Crystal  Symmetry  Case  Method  Result
La6Ir3O  Cmc21  -  DFT (r2SCAN)  magnetic moment 0.00 Bohr magnetons per atom
TmScRh2Te2  P-4m2, tetragonal  element: Te  PBEsol, harmonic  lowest Γ-point optical phonon frequency (PBEsol, negative if imaginary) 107 cm^-1; PBEsol wavenumber of the highest mode at q = 0 with no LO-TO correction 233 cm^-1; minimum phonon wavenumber over wave vectors that double the unit cell (DFT-PBEsol, negative when imaginary) 55 cm^-1; most negative phonon frequency (PBEsol, 0 if no imaginary modes) 0 cm^-1; upper edge of the PBEsol phonon spectrum 244 cm^-1; average phonon frequency (PBEsol) 148 cm^-1
BiTaO4  Pnna  (001) surface  DFT (r2SCAN)  surface energy γ 0.94 J m⁻²
MgGa2As2  R-3m, rhombohedral  -  DFT (r2SCAN)  B0 66 GPa
Ga6W11Te5Se6S17  P3  -  r2SCAN+rVV10  volume per atom 21.5 Å³ per atom
Cs6HgTl6Ge6  R-3, rhombohedral  -  DFT-PBEsol  shear modulus 3 GPa; tensile modulus 8 GPa
In2AsSe  P4/mmm, tetragonal  -  DFT (r2SCAN)  B0 67 GPa
CsRbMgCd2Te4  P212121  -  r2SCAN+rVV10  D_calc 4.44 g cm⁻³; decomposition energy (negative if stable) 69 meV per atom; energy of cohesion 2.69 eV atom⁻¹
Ba6SrYb2Al6O18  Pnnm, orthorhombic  -  DFT (r2SCAN)  volume per atom 15.9 Å³ per atom
KBaTiNbO6  Pm, monoclinic  -  DFT (r2SCAN)  volume per atom 13.0 Å³ per atom
GaGeSiP  R3m, rhombohedral  -  DFT (r2SCAN)  B0 84 GPa
Mg8Ag3In3  P4/mmm, tetragonal  spin-orbit: if heavy  DFT (r2SCAN)  r2SCAN resistivity of a square wire of width 8 nm at room temperature, including any spin-orbit correction 13.2 μΩ-cm
Hf2MoC3  P63/mmc, hexagonal  -  DFT (r2SCAN)  magnetic moment 0.00 Bohr magnetons per atom
Ta2Ru4ZnSn  I41/amd, tetragonal  (1 0 3) facet  DFT (r2SCAN)  E_vac − EF 4.28 eV
L12 Cu3Zn  -  -  r2SCAN, quasi-harmonic to first order  αV/3 at room temperature (r2SCAN) 16.1 ppm/°C; mean linear CTE (300–1000 K, r2SCAN) 16.8 ppm/°C; Grüneisen γ (300 K, r²SCAN) 2.11; r2SCAN thermal pressure coefficient at room temperature 7.00 MPa/K
Ta8WRe3Au12  Pm, monoclinic  -  DFT (r2SCAN)  D_calc 18.32 g cm⁻³; decomposition energy (negative if stable) 42 meV per atom; energy of cohesion 5.79 eV atom⁻¹; density of states at the Fermi level 0.38 per eV per atom